DFT results

## beta-iron tetraphosphide
DFT (r2SCAN) results
vibrational free energy (50 K): 63 meV/atom
vibrational free energy (100 K): 63 meV/atom
vibrational free energy (200 K): 56 meV/atom
vibrational free energy (298 K): 43 meV/atom
vibrational free energy (600 K): -36 meV/atom
vibrational free energy (1000 K): -198 meV/atom